Compound	Space group	Case	Method	Remark	Result	experiment
potassium copper chloride (KCuCl2)	I-42d, No. 122	+1.5% biaxial strain parallel to (001)	r²SCAN	-	static dielectric constant κ 10	-
zirconium arsenide (Zr2As)	I4/mmm, No. 139	at 8 GPa	PBEsol	-	frequency of the lowest Γ-point optical mode (negative values denote imaginary frequencies) 103.5 1/cm	-
indium gallium aluminum phosphide (In3GaAl3P7)	R3m, No. 160	-	HSE06	-	calculated lowest direct bandgap 1.847 eV	-
Ta4Ge3Sn	Pm	-	r²SCAN	without LO-TO splitting	top zone-centre optical mode 233 1/cm	-
In3NAsSb	P3m1, No. 156	-	TM	-	calculated energy band gap 0.0 eV	-
Co-Ni compound CoNi7	Fm-3m, No. 225	-	PBEsol	-	K_0 235 GPa	-
HfAg4Te3S	Cm, No. 8	-	r2SCAN+rVV10+SOC	-	harmonic mean of the directional hole effective masses 0.633 m₀	-
Zr-Zn-In compound Zr2ZnIn	Cmmm, No. 65	-	HSEsol+SOC	-	calculated energy band gap 0.0 eV	-
IrCoHf2Zr2Si4	C222, No. 21	using the Zr2Ta2CoIrSi4 cell parameters	r²SCAN	-	total magnetic moment per atom 0.2 μB/atom	-
MgGeSe3	R-3, No. 148	-	HSE06	-	calculated energy band gap 0.6 eV	-
YPdAl5	P4/mmm	on the lattice of YNiAl5	BLYP	-	N(E) within ~0.2 eV of E_F 0.325 states/eV per atom	-
Ti-Rh compound TiRh5	Cmmm, No. 65	-	PET-MAD-S 1.6 (machine-learned potential)	-	formation energy from the elements -0.4 eV per atom	-
Sr3Bi2Se6	R-3m	-	rVV10	-	formation energy from the elements -1.3 eV per atom	-
2H-SiC	-	+2.4% uniaxial deformation along [1-100], cell otherwise fixed	HSE06	-	calculated energy band gap 3.3 eV	unstrained SiC (2H, P63mc): band gap 3.33 eV (indirect)
magnesium cadmium zinc sulfide (MgCdZn3S5)	R3m, No. 160	under biaxial strain of +2% in the (0001) plane, other dimensions fixed	PBEsol	-	calculated energy band gap 1.6 eV	-
scandium titanium oxide (Sc4TiO8)	C2/m, No. 12	-0.75% biaxial strain parallel to (010)	HSE06	-	calculated lowest direct bandgap 4.646 eV; E(ε) − E(0) 1.165 meV/atom; mean in-plane stress (negative in compression) -2.078 GPa	-
CaGeF6	Fm-3m	-	SevenNet-0 (machine-learned potential)	-	K_0 56 GPa	-
MgGeAsP	I212121, No. 24	-	MACE-MPA-0 (machine-learned potential)	-	transverse sound velocity v_t of the polycrystalline aggregate 2.480 km/s; θ_D^el 288.5 K	-
V-W-Fe compound V4WFe	Cmmm, No. 65	-	BEEF-vdW	-	N(E) within ~0.2 eV of E_F 0.585 states/eV per atom	-
Cd2PbSeS2	Cm, No. 8	-	r²SCAN	-	formation energy from the elements -0.7 eV per atom	-
Zr-Ti-Zn compound Zr2TiZn	P42/mmc, No. 131	-	WC	-	N(E) within ~0.2 eV of E_F 1.020 states/eV per atom	-
lanthanum hafnium oxide (La2Hf2O7)	C2/m, No. 12	-	RS-DDH	-	calculated lowest direct bandgap 6.678 eV	-
Lu2ZrN3	P-3m1	-	HSE06	-	K_0 214 GPa	-
hafnium lead carbide (Hf2PbC)	P63/mmc, No. 194	+1.5% biaxial strain parallel to (0001)	PET-MAD-S 1.6 (machine-learned potential)	-	E(ε) − E(0) 6.109 meV/atom; mean in-plane stress (negative in compression) 3.574 GPa	-